Simulation summary

According to optB86b-vdW, AgLiMnAsTe₄ (space group I4̄) (remark: doubtful: it includes the strain energy of another functional's geometry) has an excess enthalpy over a mechanical mixture of I4̄2m AgLi₂AsTe₄ and I4̄2m AgMn₂AsTe₄ of -43.74 meV atom⁻¹.